Computed values

According to r2SCAN meta-GGA, a neutral vacancy on the Ta sublattice (site 1 of 3) in Ta3Nb3AsP5 (Cm, No. 8) (36-atom supercell, elemental reference states) has a formation energy of 4.04 eV. At the MACE-MPA-0 (machine-learned potential) level, a neutral vacancy on the Li sublattice in Cs2Li2ThSe4 (C2/m, No. 12) (27-atom supercell, elemental reference states) shows a formation energy of 1.95 eV. According to DFT-LDA, a neutral vacancy on the Zn sublattice in CaZnSi (P6_3/mmc, No. 194) (24-atom supercell, elemental reference states) has a formation energy of 1.45 eV. According to DFT (PBEsol), a neutral Te vacancy (site 6 of 9) in Zn10STe9 (P1) (40-atom cell, from the pure elements) has a formation energy of 2.97 eV. According to r2SCAN+rVV10, a neutral Al vacancy in Mn4AlSnC2 (P-6m2) (32-atom cell, from the pure elements) (remark: not the ground state) has a formation energy of 2.34 eV. At the PET-MAD-S 1.6 (machine-learned potential) level, a neutral vacancy on the Ag sublattice in Mg6Ag2Ga (P-3m1, No. 164) (36-atom supercell, elemental reference states) shows a formation energy of 0.88 eV. At the r2SCAN+D4 level, a neutral vacancy on the Br sublattice (site 2 of 2) in CsK2Br3 (Immm, No. 71) (30-atom supercell, elemental reference states) shows a formation energy of 4.57 eV. According to r2SCAN meta-GGA, a neutral Zn vacancy in CaZr2Zn6 (P6/mmm) (27-atom cell, from the pure elements) (remark: doubtful: the cell's symmetry or starting geometry may have kept it from a lower structure) has a formation energy of 1.69 eV.